Simulation summary

We ran DFT (PBEsol) on Ge$_{3}$Si$_{2}$Sn (space group P3m1, #156) and found that its electronic density of states near the Fermi level (within about 0.4 eV) is 0.059 states/eV per atom.
When AgAu (space group P-6m2, #187) is calculated with DFT (PBEsol) (remark: doubtful: it includes the strain energy of another functional's geometry), the E$_{form}$ is -0.02 eV/atom. Experimentally, Ag0.5Au0.5 (alloy, Fm-3m) has a formation enthalpy of -0.0412 eV/atom (solid solution).
When Ga$_{\mathrm{Al}}$ (site 3 of 4) in Al$_{5}$Cu$_{3}$ (space group Pmm2, #25) (x_Ga = 5%) is calculated with PBE+D3(BJ), the electronic density of states near the Fermi level (within about 0.4 eV) is 0.326 states/eV per atom.
When S$_{3}$Sb$_{4}$Te$_{3}$ (space group Cm, #8) is calculated with PBE+D3(BJ), the E$_{form}$ is -0.21 eV/atom.
When the (100) surface of AsFeSn (space group Pmn2$_{1}$, #31) (6.0-Å-thick slab) is calculated with DFT (PBEsol) (remark: doubtful), the avg. NN distance r$_{NN}$ is 2.300 Å, the slab thickness between the outermost nuclei is 4.241 Å and the min. internuclear distance is 2.176 Å.
We ran PET-MAD-S 1.6 (machine-learned potential) on a 2D sheet of Hf$_{2}$Se$_{4}$Te$_{2}$Zr (space group C2/m, #12) (1-layer slab) (remark: doubtful: it includes the strain energy of another functional's geometry) and found that its E$_{form}$ is -1.35 eV/atom.
When neutral Hf$_{\mathrm{Zr}}$ in HfN$_{2}$Zr (space group P-6m2, #187) (cell size N$_{atoms}$ = 36) is calculated with DFT (PBEsol), the average outward displacement of the defect's nearest neighbors is -0.019 Å and the maximum host-atom displacement is 0.020 Å.
When the (11-20) surface of BiO$_{3}$Ru (space group R3c, #161) (11.6-Å-thick slab) is calculated with DFT (PBE), the avg. NN distance r$_{NN}$ is 2.074 Å, the slab thickness between the outermost nuclei is 10.69 Å and the min. internuclear distance is 1.909 Å.
When a (110) slab of Ca$_{2}$F$_{6}$Sr (around 10 Å thick, {111} surface in the parent cubic setting, substitutional H on the outermost F sites) is calculated with PBE0@PBE, the calculated VBM–CBM gap is 6.28 eV.
We ran DFT (PBE) on the (10-10) surface of CoCu (space group P-3m1, #164) (6.5-Å-thick slab) and found that its electronic density of states near the Fermi level (within about 0.2 eV) is 0.818 states/eV per atom, its DOS spin polarization near E$_{F}$ is -60.18 % and its largest local magnetic moment (spin contribution) is 1.846 μB.
When the (010) surface of Cd$_{3}$S$_{5}$Zn$_{2}$ (space group Cm, #8) (7.9-Å-thick slab) is calculated with DFT (PBEsol), the avg. NN distance r$_{NN}$ is 2.357 Å, the slab thickness between the outermost nuclei is 6.555 Å and the min. internuclear distance is 2.251 Å.
When a neutral Nb vacancy in Ti2NbN3 (space group I4/mmm) (30-atom cell, from the pure elements) is calculated with PET-MAD-S 1.6 (machine-learned potential), the defect formation enthalpy ΔH$_{f}$ is 0.62 eV.